thallium bismuth telluride(10-10) surface (R-3m, #166), 5.3 Å thick by PBE → mean distance to the nearest neighbour 3.031 Å, distance between the film's outermost nuclei 4.381 Å, shortest distance between two atoms 2.882 Å
HgSn3(0001) surface (P6_3/mmc, #194), 11.0 Å thick by PBEsol → mean distance to the nearest neighbour 3.238 Å, distance between the film's outermost nuclei 8.368 Å, shortest distance between two atoms 3.215 Å
TiZrNTe2 (R3m, #160), isolated sheet, 2L by PBE+D3(BJ) → mean distance to the nearest neighbour 2.475 Å, height between the outermost atoms 16.23 Å, mean spacing of the layers 9.828 Å
Be2Cr (P63/mmc), (10-10) surface, 3.6 Å film by PBE (remark: doubtful) → mean distance to the nearest neighbour 2.056 Å, distance between the film's outermost nuclei 2.358 Å, shortest distance between two atoms 2.020 Å
CaGa2(10-10) surface (P6_3/mmc, #194), 11.7 Å thick by PBE (remark: doubtful: the cells may differ in a second way, such as a distortion that only some of them made, so their differences needn't come from the stated change) → mean distance to the nearest neighbour 2.857 Å, distance between the film's outermost nuclei 10.50 Å, shortest distance between two atoms 2.675 Å
vacancy-ordered double perovskite cesium tellurium iodide(111) surface, 6.7 Å thick by PBEsol → mean distance to the nearest neighbour 3.145 Å, distance between the film's outermost nuclei 3.392 Å, shortest distance between two atoms 2.938 Å
CuPt-ordered GaAlAs2(11-20) surface (R3m, #160), 4.0 Å thick by LDA → mean distance to the nearest neighbour 2.380 Å, distance between the film's outermost nuclei 2.483 Å, shortest distance between two atoms 2.379 Å
Mg3F2Br4(100) surface (I4/mmm, #139), 11.6 Å thick by PBEsol → mean distance to the nearest neighbour 2.254 Å, distance between the film's outermost nuclei 11.45 Å, shortest distance between two atoms 1.851 Å
MgZn4SSe4(11-20) surface (R3m, #160), 6.1 Å thick by PBE → mean distance to the nearest neighbour 2.405 Å, distance between the film's outermost nuclei 4.581 Å, shortest distance between two atoms 2.278 Å
MoSTe (R3m, #160), isolated sheet, 1-layer-thick film by PBE+D3(BJ) → mean distance to the nearest neighbour 2.519 Å, height between the outermost atoms 3.391 Å, lattice constant a 3.325 Å
tetragonal tungsten disilicide(100) surface (I4/mmm, #139), 8.1 Å thick by PBE → mean distance to the nearest neighbour 2.564 Å, distance between the film's outermost nuclei 6.394 Å, shortest distance between two atoms 2.525 Å
LuScAlN3 (Imm2), (010) surface, 9.0 Å film by r2SCAN → mean distance to the nearest neighbour 2.128 Å, distance between the film's outermost nuclei 6.981 Å, shortest distance between two atoms 2.033 Å
CdMnTe2(11-20) surface (P-3m1, #164), 8.3 Å thick by PBEsol → mean distance to the nearest neighbour 2.822 Å, distance between the film's outermost nuclei 7.600 Å, shortest distance between two atoms 2.792 Å
Sr2TiSnO6(100) surface (I4/m, #87), 8.4 Å thick by PBEsol → mean distance to the nearest neighbour 2.039 Å, distance between the film's outermost nuclei 7.805 Å, shortest distance between two atoms 1.756 Å
In4Se3S (C2/m, #12), isolated sheet, 1-layer-thick film by r²SCAN+D3(BJ) → mean distance to the nearest neighbour 2.600 Å, height between the outermost atoms 5.378 Å, lattice constant a 3.978 Å, lattice constant b 6.884 Å
Sr2ZrTiO6 (I4/m), (100) surface, 8.4 Å film by PBEsol → mean distance to the nearest neighbour 2.043 Å, distance between the film's outermost nuclei 7.643 Å, shortest distance between two atoms 1.763 Å
L11 NiCu(10-10) surface (R-3m, #166), 3.6 Å thick by PBEsol → mean distance to the nearest neighbour 2.383 Å, distance between the film's outermost nuclei 2.516 Å, shortest distance between two atoms 2.317 Å
Ta2VCN2 (Amm2), (010) surface, 8.9 Å film by LDA → mean distance to the nearest neighbour 1.941 Å, distance between the film's outermost nuclei 7.624 Å, shortest distance between two atoms 1.824 Å
C54-titanium disilicide(001) surface, 8.5 Å thick by PBEsol → mean distance to the nearest neighbour 2.500 Å, distance between the film's outermost nuclei 6.391 Å, shortest distance between two atoms 2.476 Å
YScInN3(100) surface (C2/m, #12), 14.7 Å thick by r2SCAN → mean distance to the nearest neighbour 2.213 Å, distance between the film's outermost nuclei 13.12 Å, shortest distance between two atoms 2.065 Å
LiMgAs(110) surface (F-43m, #216), 11.0 Å thick by r2SCAN → mean distance to the nearest neighbour 2.617 Å, distance between the film's outermost nuclei 8.874 Å, shortest distance between two atoms 2.556 Å
NbW2Si6(001) surface (C2/m, #12), 18.1 Å thick by PBE → mean distance to the nearest neighbour 2.584 Å, distance between the film's outermost nuclei 17.24 Å, shortest distance between two atoms 2.464 Å
Ga3As2Sb(010) surface (Imm2, #44), 6.2 Å thick by PBEsol → mean distance to the nearest neighbour 2.488 Å, distance between the film's outermost nuclei 4.581 Å, shortest distance between two atoms 2.456 Å
TiAu2, slab model of the (001) surface, about 13 Å thick, with mercury in place of the outermost gold by PBEsol → mean distance to the nearest neighbour 2.809 Å, height between the outermost atoms 11.73 Å, distance from a replaced site to the nearest atom of the rest of the film 2.909 Å
rock-salt strontium oxide(001) surface, 10.3 Å thick by PBEsol → mean distance to the nearest neighbour 2.484 Å, distance between the film's outermost nuclei 7.640 Å, shortest distance between two atoms 2.471 Å
Hf4S3Te4Se, isolated sheet by PBE → mean distance to the nearest neighbour 2.662 Å, height between the outermost atoms 3.937 Å, lattice constant a 3.806 Å, lattice constant b 13.20 Å, mean distance from Se to its 3 nearest neighbours 2.675 Å, mean distance from Te to its 3 nearest neighbours 2.904 Å
MoCoSi(110) surface (F-43m, #216), 5.8 Å thick by PBEsol → mean distance to the nearest neighbour 2.312 Å, distance between the film's outermost nuclei 4.028 Å, shortest distance between two atoms 2.242 Å
Ga6P5As(100) surface (C2, #5), 11.8 Å thick by PBE → mean distance to the nearest neighbour 2.373 Å, distance between the film's outermost nuclei 10.23 Å, shortest distance between two atoms 2.349 Å
Sn6Ge3PbSi2 (C2), (100) surface, 6.6 Å film by PBE → mean distance to the nearest neighbour 2.709 Å, distance between the film's outermost nuclei 5.222 Å, shortest distance between two atoms 2.654 Å
Nb3Mo4(110) surface (C2/m, #12), 13.1 Å thick by PBEsol → mean distance to the nearest neighbour 2.645 Å, distance between the film's outermost nuclei 12.05 Å, shortest distance between two atoms 2.509 Å
AuCdSn8 (C222), (010) surface, 5.9 Å film by PBEsol → mean distance to the nearest neighbour 2.823 Å, distance between the film's outermost nuclei 2.902 Å, shortest distance between two atoms 2.811 Å
Sn4GeSeTe4(11-20) surface (R3m, #160), 4.3 Å thick by r2SCAN → mean distance to the nearest neighbour 2.837 Å, distance between the film's outermost nuclei 2.111 Å, shortest distance between two atoms 2.555 Å